Computed values

compound, space group, system, theory, remark, substitution energy [eV]
GaBNP, -, "point defect Ge_Ga in a sheet, substitution level 1/8", r2SCAN, -, 1.8
θ-Al2O3, C2/m, "Er substituting for Al (4-fold site), 1 in 24", r2SCAN, -, 0.8
trigonal Pd2In3, P-3m1, "point defect Mo_In (11-fold site), substitution level 1/18", r2SCAN, doubtful, 2.6
Ta2MoZn, P4/mmm, "In substituting for Zn, 1 in 8", PBEsol, -, 0.6
triclinic Fe2Pd5, P-1, "point defect Mn_Fe, substitution level 1/8", MACE-MPA-0 (machine-learned potential), -, -0.4
rhombohedral Mn5Al8, R3m, "point defect Cu_Al (next to 8 Al and 4 Mn), substitution level 1/16", r2SCAN, "doubtful: the cells may be in different spin or electronic states, so their differences needn't come from the stated change", -0.4
orthorhombic Hf5Ga, Cmmm, "point defect Pb_Ga, substitution level 1/6", mBEEF, doubtful: it includes the strain energy of another functional's geometry, 0.7
1T-ZrTe2, -, "point defect Mg_Zr, substitution level 1/9", rVV10, -, 1.6
orthorhombic Ca4PdN2, Cmcm, "point defect Ba_Ca (4-fold site), substitution level 1/16", r2SCAN+SOC, doubtful: it includes the strain energy of another functional's geometry, 0.7
rhombohedral Sc4Ru2NiGa, R-3m, "point defect Ti_Sc (next to 3 Ga, 1 Ni, 4 Ru and 6 Sc), substitution level 1/16", SOGGA11, doubtful: it includes the strain energy of another functional's geometry, 0.0
tetragonal Sr2CoO2Br2, I4/mmm, "point defect P_O, substitution level 1/10", r2SCAN, doubtful: it includes the strain energy of another functional's geometry, 5.0
orthorhombic SrAg2Al2, Cmme, "point defect Sn_Al (4-fold site), substitution level 1/12", PBEsol, -, -0.3
tetragonal Rh2CoAl4, P4/mmm, "point defect Ni_Rh (site 1 of 2), substitution level 1/8", r2SCAN, -, 0.6
Au3Zn, P-6m2, "Cd substituting for Zn, 1 in 9", r2SCAN+D4+SOC, doubtful: it includes the strain energy of another functional's geometry, 0.3
orthorhombic Au4InSn2, Pbam, "point defect Mg_In, substitution level 1/4", r2SCAN+rVV10, -, -0.3
CuZnAs, Cmc21, "Si substituting for As, 1 in 8", MS1, doubtful: it includes the strain energy of another functional's geometry, 0.5
orthorhombic TiMo3Se8, Pmm2, "point defect Sb_Se (site 3 of 4), substitution level 1/16", SevenNet-l3i5 (machine-learned potential), doubtful: it includes the strain energy of another functional's geometry, 1.3
monoclinic GaNbO4, C2/m, "point defect S_O (site 1 of 4), substitution level 1/24", r2SCAN+D3(BJ), -, 4.1
tetragonal YNiAl5, P4/mmm, "point defect Sc_Y, substitution level 1/4", r2SCAN+SOC, -, -0.1
tetragonal TiMn2Pt, P4/mmm, "point defect Mo_Ti, substitution level 1/8", TM, doubtful: it includes the strain energy of another functional's geometry, 1.2
perovskite BaSnO3, -, "point defect Li_Sn, substitution level 1/8", PET-OMat-S (machine-learned potential), -, 4.5
purple plague (AuAl2), Fm-3m, "point defect Ga_Al, substitution level 1/16", LDA, doubtful: it includes the strain energy of another functional's geometry, 0.4
tetragonal Ti3Sb, I4/mmm, "point defect Si_Sb, substitution level 1/9", r2SCAN, -, -0.2
BaAg2BSe4, I-42m, "Al substituting for B, 1 in 4", rev-vdW-DF2, doubtful: it includes the strain energy of another functional's geometry, -1.9
TaRuP, Pnma, "Cr substituting for Ru, 1 in 8", OFR2, doubtful: it includes the strain energy of another functional's geometry, 0.5
monoclinic RbCrCl3, C2/c, "point defect Sb_Cr (site 2 of 2), substitution level 1/8", HSE06, not the ground state, 3.2
monoclinic CdGePAs, Cc, "point defect Se_P, substitution level 1/8", PBEsol, -, 0.2
PdGaAl, I4mm, "Sn substituting for Ga, 1 in 9", r2SCAN, -, 1.1
Sr3Al3Ge2SbO14, P321, "Ag substituting for Sr, 1 in 6", PBEsol, -, 8.2
triclinic PtSi3As2, P1, "point defect Au_Pt (site 2 of 2), substitution level 1/6", rev-vdW-DF2, doubtful: it includes the strain energy of another functional's geometry, 2.0
monoclinic Li2GeZrSe4, P2/m, "point defect Sb_Se (next to 1 Ge, 3 Li and 2 Zr), substitution level 1/16", BLYP, doubtful: it includes the strain energy of another functional's geometry, 2.6
monoclinic MoAl5, C2/c, "point defect Y_Mo, substitution level 1/6", HSE06, -, 1.5